Calculated properties

Compound & Case & Method & Remark & Ground-state IAO charge of Hf [e] \\
\hline
HfO2/SiO2 gate stack on Si(001) & Hf atom (bonded to 6 O at 2.02 to 2.31 Å; 2.2 Å from the defect's centre; 1.3 Å into the amorphous HfO2 from the SiO2/HfO2 interface nearest the channel's upper face) at an O vacancy (charge +2; 0.1 Å into the amorphous HfO2 from the SiO2/HfO2 interface nearest the channel's upper face) in a stack & HSE06 & one small model of the interface; includes a wider rearrangement of the stack; atoms move off their sites & 1.57 \\